OH-terminated α-cristobalite SiO₂(101) with 4.9 single Si-OH groups per nm², band of the Si-O stretch of O bonded to Hf and Si (mixed with the Hf-O stretch of O bonded to Hf and Si; one mode per cell) at the reacting site after the step Hf-O-H* + AlMe3 → Hf-O-AlMe2* + CH4 (earlier: HfCl4 binds at O-H and loses Cl as HCl, then H2O replaces the grafted group's Cl with OH, releasing HCl (three times)), 1.6 nm² per periodic cell
functional: r2SCAN+rVV10
remark: such values missed their lab check in r2SCAN+rVV10; the product may have lower forms
harmonic vibrational frequency: 1026 cm-1
harmonic wavenumber with deuterium substituted for hydrogen: 1030 cm-1